1. O diffusion along the coincidence interface of Mo(110) with two sheets of graphene, commensurate 16:22 surface cells, θ = 6.2°, ε(graphene) = -0.1%, -2.6%: rev-vdW-DF2 (remark: the same calculation in r2SCAN missed its lab check; an idealized interface) relative stability of substitutional O (energy above the lowest-energy O state there) 0.75 eV, ΔE(O_i) relative to the most stable O state there 0.00 eV